Calculated properties

[PET-OMAD-S (machine-learned potential)] Sc₂SbS [Pmmn, orthorhombic] (remark: without LO-TO splitting): ω_max(Γ) = 290 cm-1